MgNa<sub>2</sub>SnTe<sub>4</sub> (Pc) by HSE06 => theoretical E<sub>g</sub> 1.54 eV
CsRb2Au3As2 (R-3m) by HSE06 => theoretical E<sub>g</sub> 1.68 eV
LiYSe2 (R-3m) by G0W0 with spin-orbit coupling => theoretical E<sub>g</sub> 2.89 eV
Al<sub>2</sub>MgS<sub>2</sub>Se<sub>2</sub> (R-3m) by DD-RSH-CAM with spin-orbit coupling => theoretical E<sub>g</sub> 3.94 eV
BiBr<sub>6</sub>In (R-3) by DD-RSH-CAM with spin-orbit coupling => theoretical E<sub>g</sub> 3.20 eV
AlF<sub>4</sub>Ga (C2/c) by HSE06 => theoretical E<sub>g</sub> 4.44 eV
MgTe<sub>2</sub>Zn (Pmn2<sub>1</sub>) by HSE06 => theoretical E<sub>g</sub> 2.71 eV
LiAlO2 (P63mc) by r2SCAN => theoretical E<sub>g</sub> 7.47 eV